Task: estimate the DFT-LDA result for ordered BeI1.25Br0.75 (space group P1) (-1.5% biaxial strain in the (001) plane, other dimensions held).
Answer: mean electron effective mass 0.45 m_e

Q: What does DFT (r2SCAN) give for AlGaInP3 (space group Cm) (+1.6% biaxial strain in the (100) plane, other dimensions held) (remark: doubtful)?
A: The mean electron effective mass is 0.26 m_e.

Task: estimate the DFT (PBEsol) result for SnTiCd2O6 (space group R3) (+2% biaxial strain in the (0001) plane, other dimensions held).
Answer: mean electron effective mass 0.31 m_e

Q: What does r2SCAN+rVV10 give for AlSc5N6 (space group P-6m2)?
A: The mean electron effective mass is 0.48 m_e.

Q: What does DFT (PBE) give for Rb2ClBr (space group P4mm)?
A: The mean electron effective mass is 0.35 m_e.

Task: estimate the optB88-vdW result for MoWSe2Te2 (space group P3m1) (at 1.5 GPa).
Answer: mean electron effective mass 0.45 m_e

Q: What does DFT (r2SCAN) give for Cd6SeSTe4 (space group P3)?
A: The mean electron effective mass is 0.10 m_e.

Q: What does DFT (PBE) give for HfGeO4 (space group R-3m) (on the lattice of HfZrO4)?
A: The mean electron effective mass is 0.29 m_e.

Q: What does DFT (PBE) give for Al2Sc2YN5 (space group R3m) (at 1.5 GPa)?
A: The mean electron effective mass is 0.32 m_e.

Q: What does PBE+D3(BJ) give for gray Se (-1% uniaxial strain along [11-20]) (remark: doubtful: it relaxed to a cell whose proportions differ from the given one's by over 8%)?
A: The mean electron effective mass is 0.09 m_e.

Task: estimate the DFT (PBE) result for PtSnZrSe6 (space group R3).
Answer: mean electron effective mass 1.25 m_e

Q: What does DFT (PBEsol) give for SnZr2Pb3O9 (space group P4mm)?
A: The mean electron effective mass is 0.34 m_e.

Q: What does rev-vdW-DF2 give for H2SeO3 (space group P1) (at 6 GPa)?
A: The mean electron effective mass is 0.90 m_e.

Task: estimate the LAK result for HfGePbO6 (space group P2).
Answer: mean electron effective mass 1.00 m_e

Task: estimate the DFT (PBE) result for Ti2Si3C5 (space group R3m) (+3% biaxial strain in the (0001) plane) (remark: doubtful).
Answer: mean electron effective mass 0.94 m_e

Task: estimate the SCAN result for TiZrMg2O6 (space group P4mm).
Answer: mean electron effective mass 0.50 m_e

Task: estimate the r2SCAN+rVV10 result for As2Te2S (space group R3m).
Answer: mean electron effective mass 0.10 m_e

Q: What does DFT (PBEsol) give for YSc2GaN4 (space group I-4m2)?
A: The mean electron effective mass is 0.25 m_e.

Q: What does PBE+D3(BJ) give for SiF4 (space group I4/mmm) (at 2 GPa)?
A: The mean electron effective mass is 0.63 m_e.

Q: What does DFT (r2SCAN) give for PbNa2O2 (space group C2/c) (on the lattice of Ag2PbO2)?
A: The mean electron effective mass is 0.93 m_e.

Task: estimate the DFT (PBE) result for matlockite-type BaFCl (+0.5% uniaxial strain along [110]).
Answer: mean electron effective mass 0.57 m_e

Q: What does DFT (PBE) give for GaIn2YO6 (space group R3) (+1% uniaxial strain along [1-100])?
A: The mean electron effective mass is 0.25 m_e.

Task: estimate the rev-vdW-DF2 result for WMo3S8 (space group Pmm2) (+1.5% biaxial strain in the (010) plane, other dimensions held).
Answer: mean electron effective mass 0.65 m_e

Task: estimate the DFT (PBEsol) result for CdPbTe2 (space group P3m1).
Answer: mean electron effective mass 0.30 m_e

Task: estimate the DFT (PBEsol) result for Pb2AsTaO6 (space group Amm2) (on the lattice of Pb2SbTaO6).
Answer: mean electron effective mass 0.57 m_e

Q: What does DFT (PBE) give for K3TaNb2O9 (space group Cm)?
A: The mean electron effective mass is 0.52 m_e.

Q: What does PBE+D3(BJ) give for In2SeS (space group P-3m1)?
A: The mean electron effective mass is 0.10 m_e.

Q: What does GLLB-SC give for TaBiBa2O6 (space group Pmm2) (+1% uniaxial strain along [001]) (remark: doubtful)?
A: The mean electron effective mass is 1.57 m_e.

Q: What does mBJ give for Ge2ZrTiO6 (space group Pmm2) (remark: doubtful)?
A: The mean electron effective mass is 2.45 m_e.

Q: What does vdW-DF-cx give for SnGe2SiO8 (space group Cmm2) (-1% biaxial strain in the (001) plane)?
A: The mean electron effective mass is 0.23 m_e.

Q: What does BLYP give for LiS (space group P63/mmc)?
A: The mean electron effective mass is 0.49 m_e.

Q: What does DFT (PBEsol) give for ordered Ge2.5Si0.5N4 (space group Pm)?
A: The mean electron effective mass is 0.29 m_e.